First-principles data

tetragonal GaRh$_{3}$Sc$_{4}$ [P4/mmm]
functional: r2SCAN
interband part of Im ε(ω) at a photon energy of 0.5 eV: 65
interband part of Im ε(ω) at a photon energy of 0.75 eV: 50
interband part of Im ε(ω) at a photon energy of 1 eV: 47
interband part of Im ε(ω) at a photon energy of 1.25 eV: 29
interband part of Im ε(ω) at a photon energy of 1.5 eV: 21
interband part of Im ε(ω) at a photon energy of 2 eV: 13

tetragonal Ga$_{4}$CuPd [I4/mcm]
functional: r2SCAN
interband part of Im ε(ω) at a photon energy of 3 eV: 16
interband part of Im ε(ω) at a photon energy of 5 eV: 5.7

orthorhombic Zn$_{4}$Cu$_{3}$Pt [Pmma]
functional: r2SCAN
interband part of Im ε(ω) at a photon energy of 3 eV: 6.0
interband part of Im ε(ω) at a photon energy of 5 eV: 6.9

GeAs [R3m]
functional: r2SCAN+rVV10
interband part of Im ε(ω) at a photon energy of 0.5 eV: 0.01
interband part of Im ε(ω) at a photon energy of 0.75 eV: 0.14
interband part of Im ε(ω) at a photon energy of 1 eV: 0.29
interband part of Im ε(ω) at a photon energy of 1.25 eV: 0.39
interband part of Im ε(ω) at a photon energy of 1.5 eV: 0.51
interband part of Im ε(ω) at a photon energy of 2 eV: 1.8

TiNbSi [Pnma]
functional: r2SCAN
interband part of Im ε(ω) at a photon energy of 0.5 eV: 66
interband part of Im ε(ω) at a photon energy of 0.75 eV: 55
interband part of Im ε(ω) at a photon energy of 1 eV: 36
interband part of Im ε(ω) at a photon energy of 1.25 eV: 32
interband part of Im ε(ω) at a photon energy of 1.5 eV: 29
interband part of Im ε(ω) at a photon energy of 2 eV: 23

LaIn [Cmcm]
functional: r2SCAN
interband part of Im ε(ω) at a photon energy of 0.5 eV: 67
interband part of Im ε(ω) at a photon energy of 0.75 eV: 46
interband part of Im ε(ω) at a photon energy of 1 eV: 43
interband part of Im ε(ω) at a photon energy of 1.25 eV: 33
interband part of Im ε(ω) at a photon energy of 1.5 eV: 27
interband part of Im ε(ω) at a photon energy of 2 eV: 23

Pt2Ga [Pmma]
functional: r2SCAN
interband part of Im ε(ω) at a photon energy of 0.5 eV: 37
interband part of Im ε(ω) at a photon energy of 0.75 eV: 32
interband part of Im ε(ω) at a photon energy of 1 eV: 36
interband part of Im ε(ω) at a photon energy of 1.25 eV: 41
interband part of Im ε(ω) at a photon energy of 1.5 eV: 45
interband part of Im ε(ω) at a photon energy of 2 eV: 34

orthorhombic AgCu$_{9}$ [Pmmm]
functional: r2SCAN
interband part of Im ε(ω) at a photon energy of 0.5 eV: 22
interband part of Im ε(ω) at a photon energy of 0.75 eV: 4.6
interband part of Im ε(ω) at a photon energy of 1 eV: 1.8
interband part of Im ε(ω) at a photon energy of 1.25 eV: 0.92
interband part of Im ε(ω) at a photon energy of 1.5 eV: 0.64
interband part of Im ε(ω) at a photon energy of 2 eV: 7.3

tetragonal GaMoTa$_{2}$ [P4/mmm]
functional: r2SCAN
interband part of Im ε(ω) at a photon energy of 0.5 eV: 23
interband part of Im ε(ω) at a photon energy of 0.75 eV: 38
interband part of Im ε(ω) at a photon energy of 1 eV: 44
interband part of Im ε(ω) at a photon energy of 1.25 eV: 35
interband part of Im ε(ω) at a photon energy of 1.5 eV: 32
interband part of Im ε(ω) at a photon energy of 2 eV: 27

tetragonal Zn$_{5}$Ca$_{2}$Si$_{3}$ [P4mm]
functional: r2SCAN
interband part of Im ε(ω) at a photon energy of 3 eV: 22
interband part of Im ε(ω) at a photon energy of 5 eV: 7.6

orthorhombic Ga$_{4}$Mg$_{2}$Sr [Immm]
functional: r2SCAN
interband part of Im ε(ω) at a photon energy of 3 eV: 17
interband part of Im ε(ω) at a photon energy of 5 eV: 5.4

orthorhombic CuHf$_{2}$B$_{2}$ [Cmmm]
functional: r2SCAN
interband part of Im ε(ω) at a photon energy of 0.5 eV: 36
interband part of Im ε(ω) at a photon energy of 0.75 eV: 23
interband part of Im ε(ω) at a photon energy of 1 eV: 20
interband part of Im ε(ω) at a photon energy of 1.25 eV: 17
interband part of Im ε(ω) at a photon energy of 1.5 eV: 15
interband part of Im ε(ω) at a photon energy of 2 eV: 11

rhombohedral MgSc$_{2}$C [R$\bar{3}$m]
functional: r2SCAN
interband part of Im ε(ω) at a photon energy of 3 eV: 6.3
interband part of Im ε(ω) at a photon energy of 5 eV: 5.3

tetragonal AlCuLaSi$_{2}$ [I$\bar{4}$m2]
functional: r2SCAN
interband part of Im ε(ω) at a photon energy of 0.5 eV: 33
interband part of Im ε(ω) at a photon energy of 0.75 eV: 34
interband part of Im ε(ω) at a photon energy of 1 eV: 34
interband part of Im ε(ω) at a photon energy of 1.25 eV: 28
interband part of Im ε(ω) at a photon energy of 1.5 eV: 26
interband part of Im ε(ω) at a photon energy of 2 eV: 18

SbTe2Se6 [C2/m]
functional: r2SCAN+rVV10
interband part of Im ε(ω) at a photon energy of 3 eV: 25
interband part of Im ε(ω) at a photon energy of 5 eV: 5.9

orthorhombic GaPd$_{2}$Ba$_{2}$ [Fdd2]
functional: r2SCAN
interband part of Im ε(ω) at a photon energy of 0.5 eV: 39
interband part of Im ε(ω) at a photon energy of 0.75 eV: 40
interband part of Im ε(ω) at a photon energy of 1 eV: 33
interband part of Im ε(ω) at a photon energy of 1.25 eV: 26
interband part of Im ε(ω) at a photon energy of 1.5 eV: 22
interband part of Im ε(ω) at a photon energy of 2 eV: 11